[PET-OMAD-S (machine-learned potential)] Sc2SbTe [P4/mmm] (remark: without LO-TO splitting): highest phonon wavenumber at q = 0 (without LO–TO splitting) = 230 cm^-1
[PBEsol] AlGaS3 [R32]: heat of formation = -0.83 eV/atom
[r²SCAN] NbHf [Fd-3m]: density of states within about 0.2 eV of the Fermi energy = 1.560 states/eV per atom, ⟨v_F⟩ = 4.283 10⁵ m/s, ħω_p (directional average) = 6.852 eV, mean ρ_0 × λ over crystal directions = 5.371 10⁻¹⁶ Ω m²
[HSE06] TaKF6 [Fm-3m] (remark: doubtful: it includes the strain energy of another functional's geometry): E − E(R-3) = 0.01 meV atom⁻¹
[PET-MAD-S 1.6 (machine-learned potential)] ordered TaW0.5Mo1.5 [Amm2]: volume per atom = 16.4 Å^3/atom
[MACE-MPA-0 (machine-learned potential)] CaNiCuSi2 [I-4m2]: lowest Γ-point phonon frequency excluding acoustic modes (imaginary reported as negative) = 107.7 cm^-1
[PBEsol] Pd2ZrSr [P4/mmm]: bulk modulus = 80 GPa
[PBEsol] Hf3Sb [Pm-3n]: calculated band-gap energy = 0.00 eV
[r2SCAN+rVV10+SOC] ordered Mo0.5W0.5Te2 [P-6m2], superlattice, 1/1 stacking: electron effective mass m* = 0.47 mₑ
[r²SCAN] MgCuInTe2S [Cm]: volume per atom = 27.9 Å^3/atom
[optB88-vdW] Sc2CuLiTe4 [I-42m]: heat of formation = -0.94 eV/atom
[MACE-MPA-0 (machine-learned potential)] In2Pd [Fm-3m]: bulk modulus = 67 GPa